First-principles data

CsVOBr2Cl2 [C2] / r²SCAN (remark: doubtful: the cell and its end members may not have kept one structure) / E_mix (ref. CsVOCl4 and CsVOBr4, both C2) -0.131 meV atom⁻¹